r2SCAN + T-matrix and Boltzmann transport run on cubic diamond (C), interstitial Cl (Cl_i), charge +1, defect conc. 1E20 cm-3, w/o free-carrier scattering (remark: this method missed its lab check on dopants that give free carriers) finished: kL (T = 300 K, boundary scattering length 20 nm) = 57.3 W/mK, kL (T = 300 K, boundary scattering length 100 nm) = 137 W/mK, kL (T = 300 K, boundary scattering length 1000 nm) = 239 W/mK